DFT results

When ordered Mg0.25Hg0.75S0.25Te0.75 in Amm2, No. 38 is calculated with HSE06 hybrid DFT, the ΔE_f is -0.42 eV per atom.
We ran r2SCAN+D3(BJ) on BeHgSnSe4 in I-4, No. 82 (remark: doubtful: it includes the strain energy of another functional's geometry) and found that its ΔE_f is -0.50 eV per atom.